First-principles data

[PBEsol] NbW3 in P4/mmm: B_0 = 284 GPa
[PET-OMat-S (machine-learned potential)] AgPd5Al4 in P4/mmm: B_0 = 137 GPa
[PET-OMat-S (machine-learned potential)] TaMo3Au2 in Amm2: B_0 = 200 GPa
[HSE12] Sr2HFCl2 in P-4m2: B_0 = 46 GPa
[HSE06] Sc2Fe3Ir in R-3m (remark: doubtful): B_0 = 132 GPa
[PBEsol] Ca2IrZn6 in P-3m1: B_0 = 78 GPa
[PBEsol] YMoB4 in P6/mmm: B_0 = 238 GPa
[PBEsol] Zn3In3As2PTe3 in Cm: B_0 = 54 GPa
[SevenNet-0 (machine-learned potential)] Cd3BeN2O in P4/mmm: B_0 = 118 GPa
[rVV10] CuSiSO2 in Pmc21: B_0 = 33 GPa
[MACE-MPA-0 (machine-learned potential)] Ag5Zn in Pmmm: B_0 = 80 GPa
[PBEsol] RuMo3C2N2 in P-3m1: B_0 = 377 GPa
[LDA] Ca6SiGeO2 in Fm-3m: B_0 = 71 GPa
[PBEsol] MgScIrRh in F-43m: B_0 = 157 GPa
[PET-OMAD-S (machine-learned potential)] CaLaAlGaSi2 in C2/m: B_0 = 65 GPa
[PET-OMat-S (machine-learned potential)] BaAlGaSe4 in Ama2: B_0 = 26 GPa
[r2SCAN] Cu2TlGaSe4 in I-4: B_0 = 61 GPa
[PBEsol] Y4MoAl3 in I4/mmm: B_0 = 76 GPa
[MACE-MPA-0+D3(BJ) (machine-learned potential)] SrTe2O6 in R3: B_0 = 52 GPa
[PBEsol] RbBa2SbO in P4/mmm: B_0 = 39 GPa
[PET-MAD-S 1.6 (machine-learned potential)] Mg2Zn4SeS4Te in P3: B_0 = 61 GPa
[HISS] Cd3In3P3SeS2 in Cm: B_0 = 68 GPa
[PBEsol] NiAu4Li in P4/mmm: B_0 = 119 GPa
[PBEsol] Cd3ZnTe2S2 in Pmm2: B_0 = 52 GPa
[PBEsol] TaMoAu2 in Cmmm: B_0 = 230 GPa
[PBEsol] ZrSiP2 in Pm: B_0 = 127 GPa
[PBEsol] MgAgZn in Imma: B_0 = 84 GPa
[r2SCAN] PbZnCd2Se2Te2 in Cm: B_0 = 36 GPa
[MACE-MPA-0 (machine-learned potential)] InLaTe2 in R3m: B_0 = 23 GPa
[PET-OMat-S (machine-learned potential)] CaCuIn5 in P4/mmm: B_0 = 37 GPa
[r2SCAN] W3Ta in Pm-3n: B_0 = 280 GPa
[PBEsol] AlIn3P4 in Cm: B_0 = 71 GPa